Formula; Symmetry; Case; Theory; Remark; Result
monoclinic Ca2AuP; Cm, no. 8; -; HSE06; -; "G_VRH 18.04 GPa; Young's modulus E in the Hill approximation 46.56 GPa; Poisson's ratio (Hill) 0.290; vL (polycrystal) 3.628 km s⁻¹; vt (polycrystal) 1.972 km s⁻¹; elastic Debye temperature θD 216.8 K"
rhombohedral La6ZrO12; R-3, no. 148; neutral antisite Zr on the La sublattice, supercell of 38 atoms; r2SCAN; -; "average outward movement of the atoms coordinating the defect site -0.183 angstrom; maximum change in position of a host atom 0.402 angstrom"
monoclinic ordered Sn0.375Ge0.4375Si0.1875; Pm, no. 6; neutral Sn monovacancy (site 2 of 6), 32 atoms per supercell, pure elements as reference; vdW-DF-cx; doubtful: it includes the strain energy of another functional's geometry; formation energy E_f 1.12 eV
rhombohedral In6ReO12; R-3, no. 148; neutral O monovacancy (4-fold site), 38 atoms per supercell, pure elements as reference; r2SCAN; -; formation energy E_f 3.61 eV